Calculated properties

Calculations on ordered K0.5Na0.5InBr2 (space group P2/m) with r2SCAN+rVV10 yield an electrons per atom (filled shells, K 3p) of 6.0, a band centre from the valence band top (filled shells, K 3p) of -12.89 eV, an electrons per atom (filled shells, In 5s) of 1.9, a band centre from the valence band top (filled shells, In 5s) of -2.54 eV, an electrons per atom (filled shells, In 5p) of 0.8 and an electrons per atom (filled shells, Br 4p) of 5.5.

With r²SCAN, we obtain for LaInGe (space group Cmcm) an electrons per atom (filled shells, La 5d) of 2.2, a band centre from the Fermi level (filled shells, La 5d) of -2.07 eV, an electrons per atom (filled shells, La 4f) of 0.2, a band centre from the Fermi level (filled shells, La 4f) of -1.29 eV, an electrons per atom (filled shells, In 5s) of 1.1 and a band centre from the Fermi level (filled shells, In 5s) of -5.28 eV.

Calculations on Gd5Bi3 (space group P63/mcm) with r2SCAN+rVV10 yield an electrons per atom (filled shells, Bi 6p) of 3.6 and a band centre from the Fermi level (filled shells, Bi 6p) of -3.05 eV.

With r²SCAN, we obtain for La3OsO7 (space group Cmcm) an electrons per atom (filled shells, La 5d) of 1.1, a band centre from the valence band top (filled shells, La 5d) of -3.27 eV, an electrons per atom (filled shells, La 4f) of 0.2, a band centre from the valence band top (filled shells, La 4f) of -2.26 eV, an electrons per atom (filled shells, Os 5d) of 5.3 and a band centre from the valence band top (filled shells, Os 5d) of -4.16 eV.

With r²SCAN, we obtain for TlSb4F13 (space group I-4) an electrons per atom (filled shells, Tl 6s) of 2.0, a band centre from the valence band top (filled shells, Tl 6s) of -1.32 eV, an electrons per atom (filled shells, Tl 6p) of 0.3, a band centre from the valence band top (filled shells, Tl 6p) of -3.32 eV, an electrons per atom (filled shells, Sb 5s) of 1.7 and a band centre from the valence band top (filled shells, Sb 5s) of -4.82 eV.

With r2SCAN+U, we obtain for NiPdF6 (space group Fm-3m) an electrons per atom (filled shells, Ni 3d) of 8.1, a band centre from the valence band top (filled shells, Ni 3d) of -2.00 eV, an electrons per atom (filled shells, Pd 4d) of 7.5, a band centre from the valence band top (filled shells, Pd 4d) of -3.33 eV, an electrons per atom (filled shells, F 2p) of 5.6 and a band centre from the valence band top (filled shells, F 2p) of -2.67 eV.

With r²SCAN, we obtain for α-strontium aluminate an electrons per atom (filled shells, Al 3p) of 0.7, a band centre from the valence band top (filled shells, Al 3p) of -2.76 eV, an electrons per atom (filled shells, O 2p) of 5.3 and a band centre from the valence band top (filled shells, O 2p) of -1.76 eV.

With r²SCAN, we obtain for ordered ScHf0.5Zr1.5N3 (space group C2/m) an electrons per atom (filled shells, N 2p) of 4.2 and a band centre from the Fermi level (filled shells, N 2p) of -5.02 eV.

Calculations on Cr2PSe6 (space group P-31m) with r2SCAN+rVV10 yield an electrons per atom (filled shells, Cr 3d) of 4.8, a band centre from the Fermi level (filled shells, Cr 3d) of -1.88 eV, an electrons per atom (filled shells, P 3p) of 2.9, an electrons per atom (filled shells, Se 4p) of 4.4 and a band centre from the Fermi level (filled shells, Se 4p) of -2.62 eV.

With r²SCAN, we obtain for CoCuP (space group P4/nmm) an electrons per atom (filled shells, Co 3d) of 8.0, a band centre from the Fermi level (filled shells, Co 3d) of -2.55 eV, an electrons per atom (filled shells, Cu 3d) of 9.7, a band centre from the Fermi level (filled shells, Cu 3d) of -3.46 eV, an electrons per atom (filled shells, P 3p) of 3.9 and a band centre from the Fermi level (filled shells, P 3p) of -5.46 eV.

With r²SCAN, we obtain for La4Pd12Au (space group Im-3m) an electrons per atom (filled shells, La 5d) of 2.0, a band centre from the Fermi level (filled shells, La 5d) of -3.07 eV, an electrons per atom (filled shells, La 4f) of 0.2, a band centre from the Fermi level (filled shells, La 4f) of -2.55 eV, an electrons per atom (filled shells, Pd 4d) of 9.3 and a band centre from the Fermi level (filled shells, Pd 4d) of -2.94 eV.

Calculations on SrPd4O8 (space group R-3m) with r²SCAN yield an electrons per atom (filled shells, Pd 4d) of 8.0, a band centre from the valence band top (filled shells, Pd 4d) of -4.30 eV, an electrons per atom (filled shells, O 2p) of 4.9 and a band centre from the valence band top (filled shells, O 2p) of -4.34 eV.

Calculations on CoNi14Ga (space group Amm2) with r²SCAN yield an electrons per atom (filled shells, Co 3d) of 7.8, a band centre from the Fermi level (filled shells, Co 3d) of -2.68 eV, an electrons per atom (filled shells, Ni 3d) of 8.8, a band centre from the Fermi level (filled shells, Ni 3d) of -2.30 eV, an electrons per atom (filled shells, Ga 4s) of 1.3 and a band centre from the Fermi level (filled shells, Ga 4s) of -8.09 eV.

With r²SCAN, we obtain for K4V(CN)6 (space group P21/c) an electrons per atom (filled shells, K 3p) of 6.0, a band centre from the valence band top (filled shells, K 3p) of -13.45 eV, an electrons per atom (filled shells, V 3d) of 3.7, a band centre from the valence band top (filled shells, V 3d) of -1.35 eV, an electrons per atom (filled shells, C 2p) of 2.5 and a band centre from the valence band top (filled shells, C 2p) of -4.21 eV.

Calculations on Mg5InGa2 (space group Imm2) with r²SCAN yield an electrons per atom (filled shells, In 5s) of 1.5, a band centre from the Fermi level (filled shells, In 5s) of -5.70 eV, an electrons per atom (filled shells, In 5p) of 3.2, a band centre from the Fermi level (filled shells, In 5p) of -2.89 eV, an electrons per atom (filled shells, Ga 4s) of 1.5 and a band centre from the Fermi level (filled shells, Ga 4s) of -5.91 eV.

With r²SCAN, we obtain for BaAg2Ta2O7 (space group I4/mmm) an electrons per atom (filled shells, Ag 4d) of 9.9, a band centre from the valence band top (filled shells, Ag 4d) of -1.89 eV, an electrons per atom (filled shells, Ba 5p) of 5.9, a band centre from the valence band top (filled shells, Ba 5p) of -10.23 eV, an electrons per atom (filled shells, Ta 5d) of 2.4 and a band centre from the valence band top (filled shells, Ta 5d) of -3.92 eV.